| Formula | Case | Functional | Remark | Most-stable-site segregation energy, bulk Al₃Sc same-site reference, negative when bound [eV] |
|---|---|---|---|---|
| molybdenum on the Al sublattice at the Σ5 (210)[001] symmetric tilt grain boundary in L1₂-ordered Al₃Sc | 0.89 at/nm² of solute | r2SCAN | not checked against measurements | -0.85 |